First-principles data

crystal	system	method	remark	isotropic ¹⁷O hyperfine coupling [MHz]	principal ¹⁷O hyperfine value (smallest in size) [MHz]	principal ¹⁷O hyperfine value (middle in size) [MHz]	principal ¹⁷O hyperfine value (largest in size) [MHz]
InGaZnO4 (amorphous, quench rate = 3 K/ps)	O atom (neighbours In at 2.29 Å (which has 6 O), Zn at 2.29 Å (4 O), In at 2.29 Å (5 O), In at 2.32 Å (5 O), In at 2.34 Å (6 O); 2.82 Å from the defect) at an O vacancy (charge +1; the missing O was bonded to 2 In and 1 Ga; nearest metals In at 2.0 Å, Ga at 2.0 Å, In at 2.1 Å, Ga at 3.3 Å and Zn at 3.5 Å)	HSE06 on r2SCAN geometries	not checked against measurements; a learned potential made the glass; it may ionize in a larger cell; this form is never the stable one in HSE06	-103	-86.0	-87.0	-136
amorphous gallium zinc oxide with an atomic Ga:Zn ratio of 1:5	O atom (neighbours Zn at 1.96 Å (which has 4 O), Zn at 2.01 Å (4 O), Zn at 2.06 Å (4 O), Zn at 2.08 Å (4 O); 2.47 Å from the defect) with the most spin in its sphere at interstitial H (charge 0; as H on metal; nearest metals Zn at 1.7 Å, Zn at 1.8 Å, Zn at 3.0 Å, Zn at 3.2 Å and Zn at 3.3 Å)	DFT-r2SCAN	a learned potential made the glass; this form is never the stable one in HSE06	-35.0	-4.0	-5.0	-95.0
amorphous In-Ga-Zn oxide (In:Ga:Zn = 2:1:3)	O atom (neighbours Zn at 1.92 Å (which has 4 O), Ga at 2.02 Å (5 O), In at 2.26 Å (5 O), In at 2.37 Å (5 O); 2.54 Å from the defect) at an O vacancy (charge +1; the missing O was bonded to 2 In and 2 Zn; nearest metals In at 1.8 Å, Zn at 1.8 Å, Zn at 2.4 Å, In at 2.4 Å and Zn at 3.7 Å)	LAK on r2SCAN geometries	not checked against measurements; a learned potential made the glass; it may ionize in a larger cell; this form is never the stable one in HSE06	-42.5	-31.1	-31.3	-65.2
amorphous gallium zinc oxide with an atomic Ga:Zn ratio of 1:1	O atom (neighbours Ga at 1.86 Å (which has 4 O), Ga at 1.86 Å (3 O), Zn at 2.00 Å (4 O); 2.9 Å from the defect) at an O vacancy (charge +1; the missing O was bonded to 2 Ga and 1 Zn; nearest metals Ga at 1.7 Å, Ga at 1.9 Å, Zn at 2.6 Å, Zn at 2.8 Å and Ga at 3.3 Å)	DFT-r2SCAN	not checked against measurements; a learned potential made the glass; it may ionize in a larger cell; this form is never the stable one in HSE06	-80.0	-65.0	-66.0	-108
amorphous Ga-Zn oxide (Ga:Zn = 5:1)	O atom (neighbours Ga at 1.82 Å (which has 3 O), Ga at 1.86 Å (4 O), Ga at 2.35 Å (5 O); 2.84 Å from the defect) at an O vacancy holding one H (charge 0; as H on metal; the missing O was bonded to 3 Ga and 1 Zn; nearest metals Ga at 1.6 Å, Ga at 1.9 Å, Ga at 2.3 Å, Zn at 2.7 Å and Ga at 3.4 Å)	DFT-r2SCAN	not checked against measurements; a learned potential made the glass; this form is never the stable one in HSE06	-67.0	-46.0	-47.0	-110
amorphous indium gallium oxide with an atomic In:Ga ratio of 1:2	O atom (neighbours Ga at 1.82 Å (which has 4 O), Ga at 1.98 Å (5 O), In at 2.11 Å (5 O); 2.43 Å from the defect) at an O vacancy (charge +1; the missing O was bonded to 1 In and 2 Ga; nearest metals Ga at 1.8 Å, Ga at 2.0 Å, In at 2.3 Å, In at 3.3 Å and Ga at 3.5 Å)	LAK on r2SCAN geometries	not checked against measurements; a learned potential made the glass; it may ionize in a larger cell; this form is never the stable one in HSE06	-80.7	-71.7	-72.6	-97.9
amorphous indium zinc oxide with an atomic In:Zn ratio of 1:5	O atom (neighbours Zn at 1.92 Å (which has 4 O), Zn at 1.98 Å (4 O), In at 2.06 Å (5 O); 2.48 Å from the defect) at interstitial H (charge 0; as H on metal; nearest metals Zn at 1.7 Å, Zn at 1.7 Å, Zn at 2.4 Å, Zn at 2.5 Å and Zn at 2.9 Å)	DFT-r2SCAN	a learned potential made the glass; the structure isn't a minimum in HSE06; this form is never the stable one in HSE06	-29.3	-8.9	-9.3	-69.7
amorphous mixed oxide of indium, gallium and zinc in the atomic proportions 1:1:2	O atom (neighbours Ga at 1.82 Å (which has 4 O), Ga at 1.85 Å (3 O), Zn at 1.97 Å (4 O); 3.39 Å from the defect) at an O vacancy (charge +1; the missing O was bonded to 2 Ga and 1 Zn; nearest metals Ga at 1.9 Å, Zn at 2.6 Å, Ga at 2.9 Å, Zn at 3.1 Å and Zn at 3.2 Å)	DFT-r2SCAN	not checked against measurements; a learned potential made the glass; this form is never the stable one in HSE06	-68.4	-56.7	-57.1	-91.4
amorphous mixed oxide of indium, gallium and zinc in the atomic proportions 5:1:6	O atom (neighbours Zn at 1.86 Å (which has 4 O), Zn at 1.89 Å (4 O), In at 2.05 Å (3 O); 3.53 Å from the defect) at an O vacancy (charge +1; the missing O was bonded to 2 In and 2 Zn; nearest metals In at 2.0 Å, Zn at 2.1 Å, In at 2.2 Å, Zn at 2.6 Å and Ga at 3.6 Å)	LAK on r2SCAN geometries	not checked against measurements; a learned potential made the glass; this form is never the stable one in HSE06	-23.4	-13.8	-13.9	-42.4
amorphous indium zinc oxide with an atomic In:Zn ratio of 1:1	O atom (neighbours Zn at 2.00 Å (which has 5 O), In at 2.21 Å (6 O), In at 2.24 Å (6 O), Zn at 2.36 Å (6 O); 2.41 Å from the defect) at interstitial H (charge 0; as H on metal; nearest metals Zn at 1.7 Å, In at 2.1 Å, In at 2.4 Å, In at 3.0 Å and In at 3.3 Å)	DFT-r2SCAN	a learned potential made the glass; the structure isn't a minimum in HSE06; this form is never the stable one in HSE06	-32.2	-6.5	-7.0	-83.2
amorphous mixed oxide of indium, gallium and zinc in the atomic proportions 3:2:1	O atom (neighbours Ga at 1.80 Å (which has 3 O), In at 2.13 Å (6 O), In at 2.61 Å (6 O); 3.09 Å from the defect) at an O vacancy (charge +1; the missing O was bonded to 2 In and 2 Ga; nearest metals Ga at 1.8 Å, Ga at 1.9 Å, In at 2.2 Å, In at 2.4 Å and Ga at 3.5 Å)	HSE06 on r2SCAN geometries	not checked against measurements; a learned potential made the glass; this form is never the stable one in HSE06	-46.8	-32.9	-33.5	-74.0
amorphous gallium zinc oxide with an atomic Ga:Zn ratio of 2:1	O atom (neighbours Ga at 1.86 Å (which has 5 O), Zn at 1.90 Å (4 O), Zn at 1.92 Å (3 O); 5.41 Å from the defect) at an O vacancy holding one H (charge 0; as H on metal; the missing O was bonded to 2 Ga and 1 Zn; nearest metals Zn at 1.8 Å, Ga at 1.8 Å, Ga at 2.4 Å, Ga at 3.0 Å and Ga at 3.3 Å)	LAK on r2SCAN geometries	not checked against measurements; a learned potential made the glass; this form is never the stable one in HSE06	-66.3	-57.1	-57.5	-84.2
amorphous gallium zinc oxide with an atomic Ga:Zn ratio of 1:2	O atom (neighbours Zn at 1.88 Å (which has 4 O), Zn at 1.98 Å (4 O), Ga at 2.09 Å (4 O), Zn at 2.10 Å (4 O); 3.03 Å from the defect) at an O vacancy (charge +1; the missing O was bonded to 1 Ga and 3 Zn; nearest metals Ga at 1.9 Å, Zn at 2.2 Å, Zn at 2.3 Å, Zn at 2.5 Å and Zn at 3.5 Å)	LAK on r2SCAN geometries	not checked against measurements; a learned potential made the glass; it may ionize in a larger cell; this form is never the stable one in HSE06	-90.0	-82.0	-82.0	-106
amorphous mixed oxide of indium, gallium and zinc in the atomic proportions 1:3:6	O atom (neighbours Ga at 1.86 Å (which has 4 O), Ga at 1.91 Å (3 O), Zn at 1.92 Å (4 O); 3.08 Å from the defect) at an O vacancy holding one H (charge 0; as H on metal; the missing O was bonded to 1 Ga and 3 Zn; nearest metals Ga at 1.8 Å, Zn at 1.9 Å, Zn at 2.4 Å, Zn at 2.7 Å and Ga at 2.9 Å)	HSE06 on r2SCAN geometries	not checked against measurements; a learned potential made the glass; it may ionize in a larger cell; this form is never the stable one in HSE06	-124	-110	-111	-151
amorphous indium zinc oxide with an atomic In:Zn ratio of 1:2	O atom (neighbours Zn at 1.92 Å (which has 5 O), In at 2.09 Å (6 O), In at 2.14 Å (5 O), Zn at 2.14 Å (5 O); 2.5 Å from the defect) at interstitial H (charge 0; as H on metal; nearest metals Zn at 1.7 Å, In at 2.2 Å, Zn at 2.3 Å, Zn at 2.7 Å and In at 3.2 Å)	DFT-r2SCAN	a learned potential made the glass; the structure isn't a minimum in HSE06; this form is never the stable one in HSE06	-8.9	6.1	6.1	-39.0
amorphous mixed oxide of indium, gallium and zinc in the atomic proportions 1:4:1	O atom (neighbours Ga at 1.82 Å (which has 4 O), Ga at 1.85 Å (3 O), Ga at 2.02 Å (5 O); 2.91 Å from the defect) at an O vacancy (charge +1; the missing O was bonded to 1 In and 2 Ga; nearest metals Ga at 1.7 Å, In at 2.2 Å, Ga at 2.7 Å, In at 3.4 Å and Ga at 3.4 Å)	DFT-r2SCAN	not checked against measurements; a learned potential made the glass; this form is never the stable one in HSE06	-70.8	-63.3	-63.9	-85.2
amorphous mixed oxide of indium, gallium and zinc in the atomic proportions 4:1:1	O atom (neighbours Zn at 1.94 Å (which has 4 O), Zn at 2.00 Å (4 O), Zn at 2.16 Å (5 O), In at 2.18 Å (6 O); H at 2.21 Å; 2.21 Å from the defect) with the most spin in its sphere at interstitial H (charge 0; as H on metal; nearest metals Zn at 1.7 Å, In at 2.7 Å, In at 2.7 Å, In at 2.8 Å and In at 3.0 Å)	HSE06 on r2SCAN geometries	a learned potential made the glass; this form is never the stable one in HSE06	-43.0	3.0	3.0	-136
amorphous In-Ga oxide (In:Ga = 2:1)	O atom (neighbours Ga at 2.02 Å (which has 5 O), In at 2.07 Å (4 O), In at 2.11 Å (5 O); 2.94 Å from the defect) at an O vacancy (charge +1; the missing O was bonded to 4 In; nearest metals In at 2.1 Å, In at 2.2 Å, In at 2.4 Å, In at 2.5 Å and Ga at 3.4 Å)	DFT-r2SCAN	not checked against measurements; a learned potential made the glass; it may ionize in a larger cell; this form is never the stable one in HSE06	-57.1	-45.8	-46.3	-79.2
amorphous In-Ga-Zn oxide (In:Ga:Zn = 3:1:1)	O atom (neighbours Ga at 1.83 Å (which has 4 O), Zn at 2.05 Å (4 O), In at 2.15 Å (6 O); H at 2.27 Å; 2.27 Å from the defect) at interstitial H (charge 0; as H on metal; nearest metals In at 1.9 Å, Ga at 2.0 Å, Zn at 2.4 Å, In at 3.5 Å and Zn at 3.6 Å)	HSE06 on r2SCAN geometries	a learned potential made the glass; the structure isn't a minimum in HSE06; this form is never the stable one in HSE06	-17.1	-3.9	-4.3	-43.1
amorphous In-Ga-Zn oxide (In:Ga:Zn = 2:1:2)	O atom (neighbours Zn at 1.86 Å (which has 3 O), Ga at 1.94 Å (6 O), In at 2.14 Å (5 O); 3.13 Å from the defect) at an O vacancy (charge +1; the missing O was bonded to 1 In, 1 Ga and 1 Zn; nearest metals Ga at 1.7 Å, Zn at 2.0 Å, In at 2.1 Å, In at 3.3 Å and Zn at 3.4 Å)	DFT-r2SCAN	not checked against measurements; a learned potential made the glass; the structure isn't a minimum in HSE06; this form is never the stable one in HSE06	-29.1	-16.9	-17.2	-53.1
amorphous mixed oxide of indium, gallium and zinc in the atomic proportions 2:3:1	O atom (neighbours Ga at 1.85 Å (which has 4 O), Zn at 1.94 Å (4 O), Zn at 2.04 Å (4 O), In at 2.39 Å (4 O); 2.77 Å from the defect) at an O vacancy (charge +1; the missing O was bonded to 2 In, 1 Ga and 1 Zn; nearest metals Zn at 1.6 Å, In at 1.9 Å, In at 2.4 Å, Ga at 2.6 Å and Ga at 3.7 Å)	HSE06 on r2SCAN geometries	not checked against measurements; a learned potential made the glass; it may ionize in a larger cell; this form is never the stable one in HSE06	-111	-100	-100	-134
amorphous mixed oxide of indium, gallium and zinc in the atomic proportions 1:3:2	O atom (neighbours Ga at 1.78 Å (which has 3 O), Ga at 1.90 Å (5 O), In at 2.35 Å (5 O); 3.76 Å from the defect) at an O vacancy holding one H (charge 0; as H on metal; the missing O was bonded to 1 In, 1 Ga and 1 Zn; nearest metals Zn at 1.9 Å, In at 2.2 Å, Ga at 2.9 Å, Zn at 3.3 Å and Zn at 3.7 Å)	DFT-r2SCAN	not checked against measurements; a learned potential made the glass; this form is never the stable one in HSE06	-17.0	-6.1	-6.6	-38.2
Ga2O3 in the amorphous phase	O atom (neighbours Ga at 1.93 Å (which has 6 O), Ga at 1.95 Å (5 O), Ga at 1.96 Å (5 O), Ga at 2.04 Å (4 O); 4.39 Å from the defect) at an O vacancy holding one H (charge 0; as H on metal; the missing O was bonded to 3 Ga; nearest metals Ga at 1.8 Å, Ga at 2.0 Å, Ga at 2.6 Å, Ga at 2.7 Å and Ga at 3.0 Å)	LAK on r2SCAN geometries	not checked against measurements; a learned potential made the glass; it may ionize in a larger cell; this form is never the stable one in HSE06	-73.6	-66.6	-66.6	-87.5